DFT results

1. ZnCuLa4 (P4/mmm), La_{Zn}^× defect, 24-atom cell: rev-vdW-DF2 density of electronic states g(E) within roughly 0.4 eV on either side of the Fermi level 1.282 states/eV per atom